First-principles data

GGA-PBEsol predicts that yttrium at the barium position in LiBa<sub>4</sub>Sb<sub>3</sub>O<sub>12</sub> (Im-3m) (1 in 8) (remark: doubtful) has a M<sub>tot</sub> per cell of 0.320 μB and a maximum spin magnetic moment on a single atom of 0.013 μB.

vdW-DF2 predicts that the SrAg<sub>2</sub>GeSi (100) surface (I4mm) (6.6 Å film) has a density of states within about 0.2 eV of the Fermi energy of 0.430 states/eV per atom.

HSE12 predicts that the WRu<sub>3</sub> (100) surface (I4/mmm) (9.5 Å film) (remark: doubtful: it includes the strain energy of another functional's geometry) has an E<sub>surf</sub> of 3.5 J/m².

HSE gives lead at the scandium position in thortveitite-type Sc<sub>2</sub>Si<sub>2</sub>O<sub>7</sub> (25% Pb) a calculated largest gap near E<sub>F</sub> of 3.643 eV and a calculated gap between the highest occupied and lowest unoccupied levels of 0.000 eV.

MACE-MPA-0 (machine-learned potential) gives ScGa<sub>2</sub>AlN<sub>4</sub> (Ama2) a B<sub>0</sub> of 158 GPa.

HSE predicts that a neutral aluminum monovacancy in Ni<sub>2</sub>AlO<sub>4</sub> (I4<sub>1</sub>/amd) (28-atom cell) has a density of states within about 0.4 eV of the Fermi energy of 0.103 states/eV per atom, a spin polarisation near the Fermi level of 100 %, a M<sub>tot</sub> per cell of 9 μB and a maximum spin magnetic moment on a single atom of 1.374 μB.

rev-vdW-DF2 gives a neutral strontium monovacancy in SrCaNi<sub>4</sub>Sn<sub>2</sub> (P-6m2) (32-atom cell, from the pure elements) (remark: doubtful: it includes the strain energy of another functional's geometry) an E<sub>f</sub> of 3.2 eV.

GGA-PBEsol predicts that Pd<sub>2</sub>GeO<sub>6</sub> (C2/m) (remark: doubtful: it includes the strain energy of another functional's geometry) has a formation energy of -0.9 eV/atom.

OFR2 predicts that P substituting for S (site 1 of 4) in AuAsS4 (P-1) (1 in 24) has a calculated largest gap near E<sub>F</sub> of 0.411 eV and a calculated gap between the highest occupied and lowest unoccupied levels of 0.000 eV.

GGA-PBEsol gives P substituting for N in Hf3GaN2 (P63/mmc) (1 in 16) a density of states within about 0.4 eV of the Fermi energy of 0.381 states/eV per atom.

GGA-PBEsol predicts that the MgLa<sub>2</sub> (001) surface (Cmcm) (11.4 Å film) (remark: doubtful: the cells may differ in a second way, such as a distortion that only some of them made, so their differences needn't come from the stated change) has a density of states within about 0.2 eV of the Fermi energy of 1.191 states/eV per atom.

GGA-PBEsol predicts that Ca substituting for Ti in Ti2AlC MAX phase (P63/mmc) (1 in 16) has a density of states within about 0.4 eV of the Fermi energy of 0.485 states/eV per atom.

DFT-LDA predicts that CeNiAl3Si (Cm) has a calculated bandgap of 0.0 eV.

PET-OMat-S (machine-learned potential) predicts that the Mn<sub>3</sub>Sn (0001) surface (P6<sub>3</sub>/mmc) (6.4 Å film) has an E<sub>surf</sub> of 1.4 J/m².

r²SCAN gives the ordered ZrSb<sub>0.5</sub>P<sub>0.5</sub> (11-20) surface (P6<sub>3</sub>/mmc) (3.8 Å film) a ⟨d<sub>NN</sub>⟩ of 2.616 Å, a distance between the top and bottom atomic planes of the slab of 3.245 Å and a minimum interatomic distance of 2.529 Å.

GGA-PBEsol gives a neutral copper monovacancy in Co<sub>2</sub>NiCu (P3m1) (36-atom cell) (remark: doubtful) a M<sub>tot</sub> per cell of 33.78 μB.

r²SCAN predicts that La<sub>2</sub>AuAl<sub>7</sub> (C222) has a density of states within about 0.4 eV of the Fermi energy of 0.322 states/eV per atom.

MS1 gives the HfTi<sub>3</sub>C<sub>2</sub>N<sub>2</sub> (110) surface (P4mm) (10.9 Å film) (remark: doubtful: it includes the strain energy of another functional's geometry) an E<sub>surf</sub> of 1.4 J/m².

r²SCAN gives the Cd<sub>2</sub>Hg<sub>3</sub>S<sub>2</sub>Te<sub>3</sub> (11-20) surface (R3m) (4.4 Å film) a ⟨d<sub>NN</sub>⟩ of 2.616 Å, a distance between the top and bottom atomic planes of the slab of 3.070 Å and a minimum interatomic distance of 2.465 Å.

PBEsol+DMFT gives a neutral oxygen monovacancy (site 1 of 4) in Fe<sub>2</sub>P<sub>2</sub>O<sub>7</sub> (P2<sub>1</sub>/c) (44-atom cell) a largest persistent d-electron local moment in the paramagnet of 3.882 μB and a max. d-shell μ<sub>inst</sub> of 3.897 μB.

AM05 predicts that the (100) surface of Ga2AlNP2 (I-4m2) (7.3 Å film) (remark: doubtful: it includes the strain energy of another functional's geometry) has an E<sub>surf</sub> of 0.8 J/m².

DFT-LDA gives the (11-20) surface of BaZn2Sb2 (P-3m1) (9.1 Å film) an EA of 3.1 eV.

r²SCAN predicts that cadmium at the mercury position in ordered Mg<sub>0.75</sub>Hg<sub>0.25</sub>Se (Pmn2<sub>1</sub>) (1 in 4) has a lattice constant a of 8.498 Å, a b-axis lattice constant of 7.359 Å, a lattice parameter c of 6.914 Å, a mean dopant–neighbour distance over the 4 closest atoms of 2.661 Å and a relative variation of the volume per atom of -0.137 %.

HSE03 gives the (010) surface of Y6Sb5Se (C2/m) (12.8 Å film) a density of states within about 0.2 eV of the Fermi energy of 0.253 states/eV per atom.